Calculated properties

According to rVV10, a neutral Cu interstitial in In6GaP7 in Imm2 (28-atom cell) has a theoretical widest gap near the Fermi level of 0.351 eV and a theoretical gap between filled and empty levels of 0.000 eV.

At the r²SCAN+D3(BJ) level, a Sn-on-Al substitution (next to 2 As and 2 Se) in CuAl3As2Se2 in #115 (1 out of 12) shows a theoretical widest gap near the Fermi level of 0.256 eV and a theoretical gap between filled and empty levels of 0.000 eV.